First-principles data

single P atom adsorbed on clean WC(0001) with W as the outermost layer
functional: transition-state theory on rev-vdW-DF2 with r²SCAN+rVV10's prefactor
remark: the same calculation in r2SCAN+rVV10 missed its lab check on barriers
single-path hopping rate in the most favorable direction at 25 °C: 5.2 s⁻¹
single-path hopping rate in the most favorable direction at 100 °C: 1200 s⁻¹
single-path hopping rate in the most favorable direction at 250 °C: 620000 s⁻¹
single-path hopping rate in the most favorable direction at 400 °C: 2e+07 s⁻¹

single P atom adsorbed on clean AlN(10-10)
functional: transition-state theory on HSE06//r²SCAN+rVV10 with r²SCAN+rVV10's prefactor
remark: the same calculation in r2SCAN+rVV10 missed its lab check on barriers; assumes that the spin changes freely along the path
single-path hopping rate in the most favorable direction at 25 °C: 1e-11 s⁻¹
single-path hopping rate in the most favorable direction at 100 °C: 6.3e-07 s⁻¹
single-path hopping rate in the most favorable direction at 250 °C: 0.18 s⁻¹
single-path hopping rate in the most favorable direction at 400 °C: 190 s⁻¹

single Ge atom adsorbed on clean GaAs(110)
functional: transition-state theory on PBEsol with r²SCAN+rVV10's prefactor
remark: the same calculation in r2SCAN+rVV10 missed its lab check on barriers
single-path hopping rate in the most favorable direction at 25 °C: 460 s⁻¹
single-path hopping rate in the most favorable direction at 100 °C: 39000 s⁻¹
single-path hopping rate in the most favorable direction at 250 °C: 6.3e+06 s⁻¹
single-path hopping rate in the most favorable direction at 400 °C: 1e+08 s⁻¹

a single Ag adatom on Ti(0001) under 3% of biaxial tension
functional: transition-state theory on RPBE with PBEsol's prefactor
remark: not checked against measurements; only a scale, as the barrier is under 3 kT
single-path hopping rate in the most favorable direction at 25 °C: 3e+11 s⁻¹
single-path hopping rate in the most favorable direction at 100 °C: 4.2e+11 s⁻¹
single-path hopping rate in the most favorable direction at 250 °C: 6.2e+11 s⁻¹
single-path hopping rate in the most favorable direction at 400 °C: 7.7e+11 s⁻¹

lone cobalt adatom on a pseudomorphic Pd monolayer film on Cu(111)
functional: transition-state theory on r²SCAN+rVV10
remark: not checked against measurements; a lower site may have been missed; the adatom is metastable, as it's lower once it enters or rearranges the surface; the adatom is partly embedded, or the surface buckles under it; the added element's arrangement is assumed
single-path hopping rate in the most favorable direction at 25 °C: 1.6e+09 s⁻¹
single-path hopping rate in the most favorable direction at 100 °C: 6.9e+09 s⁻¹
single-path hopping rate in the most favorable direction at 250 °C: 3.6e+10 s⁻¹
single-path hopping rate in the most favorable direction at 400 °C: 9e+10 s⁻¹

single Ge atom adsorbed on monolayer WS₂
functional: transition-state theory on HSE06//r²SCAN+rVV10 with r²SCAN+rVV10's prefactor
remark: the same calculation in r2SCAN+rVV10 missed its lab check on barriers
single-path hopping rate in the most favorable direction at 25 °C: 58000 s⁻¹
single-path hopping rate in the most favorable direction at 100 °C: 1.6e+06 s⁻¹
single-path hopping rate in the most favorable direction at 250 °C: 6.8e+07 s⁻¹
single-path hopping rate in the most favorable direction at 400 °C: 5.5e+08 s⁻¹

Co₁ on bare wurtzite ZnO(10-10)
functional: transition-state theory on PBEsol with r²SCAN+rVV10's prefactor
remark: the same calculation in r2SCAN+rVV10 missed its lab check on barriers; functionals disagree on its spin
single-path hopping rate in the most favorable direction at 25 °C: 0.39 s⁻¹
single-path hopping rate in the most favorable direction at 100 °C: 150 s⁻¹
single-path hopping rate in the most favorable direction at 250 °C: 140000 s⁻¹
single-path hopping rate in the most favorable direction at 400 °C: 6.2e+06 s⁻¹

single B adatom on bare CoSi2(111), ending in a Si-Co-Si trilayer
functional: transition-state theory on RPBE with r²SCAN+rVV10's prefactor
remark: the same calculation in r2SCAN+rVV10 missed its lab check on barriers; it lies within the top layers, so is no ordinary adatom
single-path hopping rate in the most favorable direction at 25 °C: 3.5e-09 s⁻¹
single-path hopping rate in the most favorable direction at 100 °C: 6.6e-05 s⁻¹
single-path hopping rate in the most favorable direction at 250 °C: 4.9 s⁻¹
single-path hopping rate in the most favorable direction at 400 °C: 2500 s⁻¹

single Co adatom on Mo(110) with 0.25 ML Sb substituted into the top layer
functional: transition-state theory on RPBE with r²SCAN+rVV10's prefactor
remark: not checked against measurements; the adatom is metastable, as it's lower once it enters or rearranges the surface; functionals disagree on its spin; the added element's arrangement is assumed
single-path hopping rate in the most favorable direction at 25 °C: 0.0033 s⁻¹
single-path hopping rate in the most favorable direction at 100 °C: 3.2 s⁻¹
single-path hopping rate in the most favorable direction at 250 °C: 7900 s⁻¹
single-path hopping rate in the most favorable direction at 400 °C: 600000 s⁻¹

In_1 on Au(100)
functional: transition-state theory on PBEsol with r²SCAN+rVV10's prefactor
remark: the same calculation in r2SCAN+rVV10 missed its lab check on barriers
single-path hopping rate in the most favorable direction at 25 °C: 43000 s⁻¹
single-path hopping rate in the most favorable direction at 100 °C: 1.6e+06 s⁻¹
single-path hopping rate in the most favorable direction at 250 °C: 9.5e+07 s⁻¹
single-path hopping rate in the most favorable direction at 400 °C: 9.3e+08 s⁻¹

single Cr atom adsorbed on Si(111) with a monolayer of F (one atop each top-layer Si atom)
functional: transition-state theory on rev-vdW-DF2 with r²SCAN+rVV10's prefactor
remark: the same calculation in r2SCAN+rVV10 missed its lab check on barriers; an idealized termination
single-path hopping rate in the most favorable direction at 25 °C: 1.2e+10 s⁻¹
single-path hopping rate in the most favorable direction at 100 °C: 3.9e+10 s⁻¹
single-path hopping rate in the most favorable direction at 250 °C: 1.4e+11 s⁻¹

single Au adatom on bare rutile TiO2(110)
functional: transition-state theory on HSE06//r²SCAN+rVV10 with r²SCAN+rVV10's prefactor
remark: the same calculation in r2SCAN+rVV10 missed its lab check on barriers; depends on the slab's thickness
single-path hopping rate in the most favorable direction at 25 °C: 5.1e+08 s⁻¹
single-path hopping rate in the most favorable direction at 100 °C: 2.7e+09 s⁻¹
single-path hopping rate in the most favorable direction at 250 °C: 1.8e+10 s⁻¹
single-path hopping rate in the most favorable direction at 400 °C: 5.1e+10 s⁻¹

single Au atom adsorbed on the bare (-111) surface of monoclinic HfO₂
functional: transition-state theory on r²SCAN+rVV10
remark: this method missed its lab check on barriers
single-path hopping rate in the most favorable direction at 25 °C: 360000 s⁻¹
single-path hopping rate in the most favorable direction at 100 °C: 8.2e+06 s⁻¹
single-path hopping rate in the most favorable direction at 250 °C: 2.9e+08 s⁻¹
single-path hopping rate in the most favorable direction at 400 °C: 2.1e+09 s⁻¹

single Ta atom adsorbed on clean RuAl(110)
functional: transition-state theory on r²SCAN+rVV10 with rev-vdW-DF2's prefactor
remark: this method missed its lab check on barriers; the program warned about an electronic state; the slab's magnetism may be an artefact
single-path hopping rate in the most favorable direction at 25 °C: 1.6e-17 s⁻¹
single-path hopping rate in the most favorable direction at 100 °C: 1.2e-11 s⁻¹
single-path hopping rate in the most favorable direction at 250 °C: 5.8e-05 s⁻¹
single-path hopping rate in the most favorable direction at 400 °C: 0.30 s⁻¹

H_1 on Rh(110)
functional: transition-state theory on PBEsol
remark: the same calculation in r2SCAN+rVV10 missed its lab check on barriers
single-path hopping rate in the most favorable direction at 25 °C: 1.7e+11 s⁻¹
single-path hopping rate in the most favorable direction at 100 °C: 4.2e+11 s⁻¹

one adsorbed Al atom on a (111)-oriented Ag substrate compressed by 1.5% along both in-plane directions
functional: transition-state theory on RPBE with r²SCAN+rVV10's prefactor
remark: not checked against measurements; only a scale, as the barrier is under 3 kT
single-path hopping rate in the most favorable direction at 25 °C: 3.8e+11 s⁻¹
single-path hopping rate in the most favorable direction at 100 °C: 5.5e+11 s⁻¹
single-path hopping rate in the most favorable direction at 250 °C: 8.5e+11 s⁻¹
single-path hopping rate in the most favorable direction at 400 °C: 1.1e+12 s⁻¹

single S atom adsorbed on monolayer WSe₂
functional: transition-state theory on HSE06//r²SCAN+rVV10 with r²SCAN+rVV10's prefactor
remark: the same calculation in r2SCAN+rVV10 missed its lab check on barriers; assumes that the spin changes freely along the path
single-path hopping rate in the most favorable direction at 25 °C: 9.5e-08 s⁻¹
single-path hopping rate in the most favorable direction at 100 °C: 0.0011 s⁻¹
single-path hopping rate in the most favorable direction at 250 °C: 46 s⁻¹
single-path hopping rate in the most favorable direction at 400 °C: 17000 s⁻¹

H_1 on Os(0001)
functional: transition-state theory on PBEsol with r²SCAN+rVV10's prefactor
remark: the same calculation in r2SCAN+rVV10 missed its lab check on barriers
single-path hopping rate in the most favorable direction at 25 °C: 1.7e+11 s⁻¹
single-path hopping rate in the most favorable direction at 100 °C: 4.1e+11 s⁻¹

Sb_1 on Hf(0001)
functional: transition-state theory on PBEsol
remark: the same calculation in r2SCAN+rVV10 missed its lab check on barriers; only a scale, as the barrier is under 3 kT
single-path hopping rate in the most favorable direction at 25 °C: 7e+10 s⁻¹
single-path hopping rate in the most favorable direction at 100 °C: 1.3e+11 s⁻¹
single-path hopping rate in the most favorable direction at 250 °C: 2.5e+11 s⁻¹
single-path hopping rate in the most favorable direction at 400 °C: 3.7e+11 s⁻¹

a single Mn adatom on monolayer h-BN
functional: transition-state theory on HSE06//r²SCAN+rVV10
remark: the same calculation in r2SCAN+rVV10 missed its lab check on barriers; the prefactor is assumed, and may be tenfold off; only a scale, as the barrier is under 3 kT
single-path hopping rate in the most favorable direction at 25 °C: 3.7e+12 s⁻¹
single-path hopping rate in the most favorable direction at 100 °C: 5.2e+12 s⁻¹
single-path hopping rate in the most favorable direction at 250 °C: 8.2e+12 s⁻¹
single-path hopping rate in the most favorable direction at 400 °C: 1.1e+13 s⁻¹

a single Ru adatom on Ru(0001) with a quarter monolayer of S
functional: transition-state theory on RPBE
remark: not checked against measurements; functionals disagree on its spin; the added element's arrangement is assumed; the prefactor is assumed, and may be tenfold off
single-path hopping rate in the most favorable direction at 25 °C: 470 s⁻¹
single-path hopping rate in the most favorable direction at 100 °C: 63000 s⁻¹
single-path hopping rate in the most favorable direction at 250 °C: 1.8e+07 s⁻¹
single-path hopping rate in the most favorable direction at 400 °C: 4.6e+08 s⁻¹

a single Ga adatom on monolayer 1T-SnS2
functional: transition-state theory on r²SCAN+rVV10
remark: this method missed its lab check on barriers; may depend on the cell and k-mesh
single-path hopping rate in the most favorable direction at 25 °C: 6.7e+09 s⁻¹
single-path hopping rate in the most favorable direction at 100 °C: 2e+10 s⁻¹
single-path hopping rate in the most favorable direction at 250 °C: 7.1e+10 s⁻¹

a single Y adatom on Ta(110)
functional: transition-state theory on PBEsol with r²SCAN+rVV10's prefactor
remark: the same calculation in r2SCAN+rVV10 missed its lab check on barriers; only a scale, as the barrier is under 3 kT
single-path hopping rate in the most favorable direction at 250 °C: 1.4e+11 s⁻¹
single-path hopping rate in the most favorable direction at 400 °C: 2.4e+11 s⁻¹

individual Au adatom on Ni(111) at +1.5% (tensile) in-plane biaxial strain
functional: transition-state theory on RPBE
remark: not checked against measurements
single-path hopping rate in the most favorable direction at 25 °C: 3.9e+10 s⁻¹